First-principles data

[r²SCAN] YPt2Zn9 [#141]: Y 4d orbital occupancy per atom = 2.7, EF-referenced center of mass of the occupied Y 4d partial DOS = -2.21 eV, Pt 5d orbital occupancy per atom = 9.4, EF-referenced center of mass of the occupied Pt 5d partial DOS = -3.54 eV, Zn 3d orbital occupancy per atom = 10, EF-referenced center of mass of the occupied Zn 3d partial DOS = -7.53 eV
[r²SCAN] HfZr2TiN [#123]: partial DOS of Hf 5d states at EF per eV and Hf atom = 0.40, partial DOS of Zr 4d states at EF per eV and Zr atom = 0.43, partial DOS of Ti 3d states at EF per eV and Ti atom = 1.02, partial DOS of N 2p states at EF per eV and N atom = 0.026
[r²SCAN+rVV10 shifted to the HSE06 gap] Rb2PaPo3 [#12]: theoretical optical absorption onset relative to Eg = 0.53 eV, absorption threshold for vertical transitions at α = 10 μm⁻¹ = 3.50 eV, direct-transition absorption coefficient α(589 nm) = 0.00 per μm, theoretical maximum power conversion efficiency of a 0.5 μm thick solar cell from direct absorption = 3.9 %
[r²SCAN] Ca2BiPtO6 [#14]: elastic constant C11 = 201 GPa, elastic constant C12 = 129 GPa, elastic constant C13 = 84.4 GPa, elastic constant C22 = 249 GPa, elastic constant C23 = 91.1 GPa, elastic constant C33 = 223 GPa
[r²SCAN] NiCuAu6 [#139]: CIELAB lightness L* = 85, CIE a* = 2, CIELAB b* = 8, CIELAB chroma C* = 9
[r²SCAN+rVV10 shifted to the HSE06 gap] K2TlVSe4 [#121]: theoretical optical absorption onset relative to Eg = 0.06 eV, absorption threshold for vertical transitions at α = 10 μm⁻¹ = 2.48 eV, direct-transition absorption coefficient α(589 nm) = 0.00 per μm, theoretical maximum power conversion efficiency of a 0.5 μm thick solar cell from direct absorption = 18.1 %
[r²SCAN] Mg3HfZr2N6 [#12]: nearest-neighbour Hf–N distance = 2.20 angstrom, nearest-neighbour Zr–N distance = 2.22 angstrom, nearest-neighbour Mg–N distance = 2.27 angstrom
[r²SCAN] beta-tin: mean net atomic charge of Sn from Bader analysis = 0.00 e
[r²SCAN] Nb3Mo7 [#12]: absorptive part of the interband relative permittivity at 3 eV = 20, absorptive part of the interband relative permittivity at 5 eV = 21
[HSE] Na2LiGaAs2 [Cmce]: theoretical band gap Eg = 1.50 eV
[r²SCAN] NbFe6Al5 [Immm]: ⟨V_Bader⟩(Nb) = 13.8 Å^3, ⟨V_Bader⟩(Fe) = 17.0 Å^3, ⟨V_Bader⟩(Al) = 7.5 Å^3
[r²SCAN] SrMg3Ga [#11]: (ρλ)_max (worst transport axis) = 29.7 ×10⁻¹⁶ Ω m²
[r²SCAN+rVV10] Rb2AgCaCl5 [Cmc21]: me* = 0.49 m0
[HSE] potassium hexachlorotechnetate [#225]: theoretical band gap Eg = 3.04 eV
[r²SCAN+U] PuVO3 [#2]: magnitude of the Pu spin magnetic moment with spin-orbit coupling = 4.19 μB, magnitude of the V spin magnetic moment with spin-orbit coupling = 1.49 μB
[r²SCAN] Y2CoAuC [P4/mmm]: V/N = 18.2 Å^3/atom
[HSE] RbNiIrCl6 [#149]: highest Ni on-site moment magnitude within atom-centered spheres = 1.69 μB
[r²SCAN+rVV10 shifted to the HSE06 gap] Cs3Bi2NpS6 [C2/m]: refractive index at 589 nm normal to the ab plane = 2.52, n (E ∥ a, λ = 589 nm) = 2.70, n (E ∥ b, λ = 589 nm) = 2.70
[r²SCAN] LaNi4Au8 [#139]: La 5d orbital occupancy per atom = 2.2, EF-referenced center of mass of the occupied La 5d partial DOS = -3.66 eV, La 4f orbital occupancy per atom = 0.2, EF-referenced center of mass of the occupied La 4f partial DOS = -2.66 eV, Ni 3d orbital occupancy per atom = 8.9, EF-referenced center of mass of the occupied Ni 3d partial DOS = -1.30 eV
[r²SCAN] FeNi2InN [P4/mmm]: CIELAB lightness L* = 70, CIE a* = -1, CIELAB b* = 0.00, CIELAB chroma C* = 1
[r²SCAN] SrAgAs [#11]: Ag 4d orbital occupancy per atom = 9.9, EF-referenced center of mass of the occupied Ag 4d partial DOS = -4.86 eV, As 4s orbital occupancy per atom = 1.8, EF-referenced center of mass of the occupied As 4s partial DOS = -10.73 eV, As 4p orbital occupancy per atom = 4.6, EF-referenced center of mass of the occupied As 4p partial DOS = -2.41 eV
[r²SCAN+rVV10] NpS2Br2 [#12]: hole DOS mass mdh = 9.5 m0, effective density of states in the valence band at 300 K = 7.4e+20 per cm³, separation of the two highest valence bands in the VBM spin channel = 0.03 eV
[r²SCAN] HfFeGa [#38]: electronic density of states N(EF) with SO coupling = 0.57 per eV per atom
[r²SCAN] Ce3BeCrS7 [P63]: ΔEf = -1.91 eV/atom